Computed values

tetragonal Rb2CdCl4 (rubidium tetrachlorocadmate) [I4/mmm, no. 139], Cl interstitial
functional: r2SCAN+rVV10 with HSE06 band edges
no. of unpaired e⁻ (charge +1): 0.00
no. of unpaired e⁻ (charge 0): 1
no. of unpaired e⁻ (charge -1): 0.00

orthorhombic lanthanum magnesium niobium nitride (LaMg2NbN4) [Pmn2_1, no. 31], (010)-oriented surface, outermost layer Mg2N2, subsurface N
functional: r²SCAN
energy of occupied surface states above the valence band maximum: 0.41 eV
depth of empty surface states below the conduction band minimum: 0.17 eV
tensile surface stress τ averaged over in-plane directions: -0.5 N/m